## HfSn2F8 (space group C2/m)
rev-vdW-DF2 results
computed band gap: 3.9 eV

## WMo2Se4Te2 (space group P3m1)
LDA results
hole mass (harmonic mean over directions): 0.743 m_e

## BaAs2Nb2O9 (space group I4/mmm)
DD-RSH-CAM results
computed band gap: 2.8 eV

## Ga2Al4N3As3 (space group Cm), -1% uniaxial strain along [010]
r²SCAN results
volume: 16 Å³ per atom

## Fe2RhOsLa4Si8 (space group Cm), +0.5% biaxial strain in the (001) plane
r²SCAN results
computed band gap: 0.0 eV

## Al3BNP3 (space group Cm)
r²SCAN results
volume: 16 Å³ per atom

## RbLiMgSe2 (space group I-4m2)
GGA-PBEsol results
density: 3.567 g/cm³
mean distance to the nearest neighbour: 2.795 Å
lattice constant a: 4.267 Å
lattice constant c: 14.04 Å
mean distance from the Mg site to its 4 nearest neighbours: 2.580 Å

## AlNi3S4 (space group I-42m)
GGA-PBEsol results
computed band gap: 0.0 eV

## PtPdCo6Si4 (space group Pm)
GGA-PBEsol results
computed band gap: 0.0 eV

## Pb4O2TeSe (space group Amm2)
SG4 results
computed smallest direct gap: 1.113 eV

## TiCoCu (space group I4mm), +2.4% biaxial strain in the (001) plane, other dimensions held
GGA-PBEsol results
net magnetic moment: 0.1 μB per atom

## ordered Mg3Si0.5Ge1.5 (space group Cm)
SevenNet-l3i5 (machine-learned potential) results
volume: 20 Å³ per atom

## HfTiCoSi2 (space group I-4m2)
PBEsol+SOC results
computed band gap: 0.0 eV

## CuPd2Pt3 (space group P-3m1), at 9 GPa
r²SCAN results
computed band gap: 0.0 eV

## GaZr2B (space group R-3m), -0.5% biaxial strain in the (11-20) plane
r²SCAN results
density of states within about 0.2 eV of the Fermi level: 0.421 states/eV per atom
mean Fermi velocity: 5.133 10⁵ m/s
energy relative to the unstrained cell: 0.655 meV/atom
mean in-plane stress, positive in tension: -1.119 GPa

## Sn3Si2GeN8 (space group Cm), at 5 GPa
GGA-PBEsol results
lowest optical phonon at the zone centre (negative if imaginary): 101.1 cm⁻¹